Calculated properties

zinc-blende GaP (F-43m), Hf on Ga's site, charge -1, spin 1, about C3v symmetry, nucleus: Ga with 4 P at 2.34 to 2.37 Å, 3.89 Å from the atom with the most spin, mean of 6 alike; r²SCAN on HSE06 geometries (remark: the isotropic part lacks core polarization; in a test radical the isotropic part was over 25% off the all-electron value); isotropic ⁶⁹Ga hyperfine coupling a 158 MHz; axial ⁶⁹Ga hyperfine coupling b (A∥ = a + 2b) 2.28 MHz
wurtzite GaN, defect pair of Zn replacing Ga and a missing N atom, charge +1, spin 1/2, about Cs symmetry, nucleus: Ga with 3 N at 1.89 Å, 3.51 Å from the atom with the most spin; DFT-HSE06 (remark: this charge is never the stable one; the isotropic part lacks core polarization); isotropic ⁶⁹Ga hyperfine coupling a 23.5 MHz; axial ⁶⁹Ga hyperfine coupling b (A∥ = a + 2b) 24.6 MHz
cubic GaAs, defect pair of antisite Ga on the As sublattice and a missing As atom, charge +2, spin 1/2, about Cs symmetry, nucleus: Ga with 4 As at 2.45 to 2.47 Å, 6.15 Å from the atom with the most spin, mean of 2 alike; DD-PBE0 on HSE06 geometries (remark: probably depends on the cell's size; the isotropic part lacks core polarization); isotropic ⁶⁹Ga hyperfine coupling a 18.1 MHz; axial ⁶⁹Ga hyperfine coupling b (A∥ = a + 2b) 6.22 MHz
monoclinic Ga2O3, K replacing Ga, charge -1, spin 1/2, on the Ga site with 6 O at a mean 2.00 Å, about C1 symmetry, nucleus: Ga with 6 O at 1.94 to 2.08 Å, 4.13 Å from the atom with the most spin; PBEsol on HSE06 geometries (remark: this charge is never the stable one; the isotropic part lacks core polarization); isotropic ⁶⁹Ga hyperfine coupling a -13.3 MHz; axial ⁶⁹Ga hyperfine coupling b (A∥ = a + 2b) 1.35 MHz
wurtzite AlN (P63mc), Ga on Al's site next to a vacancy of N, charge 0, spin 1/2, about C1 symmetry, nucleus: Ga with 3 N at 1.97 to 2.00 Å, part of the defect and with the most spin; r²SCAN on HSE06 geometries (remark: the isotropic part lacks core polarization; in a test radical the isotropic part was over 25% off the all-electron value); isotropic ⁶⁹Ga hyperfine coupling a 2045 MHz; axial ⁶⁹Ga hyperfine coupling b (A∥ = a + 2b) 56.6 MHz
diamond cubic Si (Fd-3m), Ga on Si's site next to Se on Si's site, charge 0, spin 1/2, about C3v symmetry, nucleus: Ga with 3 Si at 2.38 Å and 1 Se at 2.63 Å, part of the defect, 4.11 Å from the atom with the most spin; r²SCAN on HSE06 geometries (remark: probably depends on the cell's size; the isotropic part lacks core polarization; in a test radical the isotropic part was over 25% off the all-electron value); isotropic ⁶⁹Ga hyperfine coupling a 7.96 MHz; axial ⁶⁹Ga hyperfine coupling b (A∥ = a + 2b) 5.71 MHz
4H-SiC (P63mc), defect pair of Ga replacing Si and S replacing C, 4H polytype, charge 0, spin 1/2, on the hexagonal site of C and the hexagonal site of Si, about C1 symmetry, nucleus: Ga with 3 C at 1.94 to 1.95 Å and 1 S at 2.28 Å, part of the defect, 3.63 Å from the atom with the most spin; PBEsol on HSE06 geometries (remark: may not be the lowest state of this charge; the cell is far too small for this state; sensitive to the k-mesh; rough, as it's sensitive to the k-mesh; the isotropic part lacks core polarization); isotropic ⁶⁹Ga hyperfine coupling a 5.83 MHz; axial ⁶⁹Ga hyperfine coupling b (A∥ = a + 2b) -0.08 MHz
ZnGaInO4 (P2/m), Tc replacing Ga, Ga and Zn ordered in rows, charge 0, spin 2, about Cs symmetry, nucleus: Ga with 5 O at 1.91 to 2.02 Å, 3.15 Å from the atom with the most spin; PBEsol on HSE06 geometries (remark: the isotropic part lacks core polarization); isotropic ⁶⁹Ga hyperfine coupling a 37.4 MHz; axial ⁶⁹Ga hyperfine coupling b (A∥ = a + 2b) 0.99 MHz